LiBaCaCuO4 (Pmm2), 2 + 2 superlattice; PBEsol+DMFT; largest lasting moment of a d shell in the paramagnet: 0.016 μB; largest instantaneous moment of a d shell: 0.808 μB
MnTe (Fm-3m); PBEsol+DMFT (remark: not the ground state); largest lasting moment of a d shell in the paramagnet: 3.994 μB; largest instantaneous moment of a d shell: 4.071 μB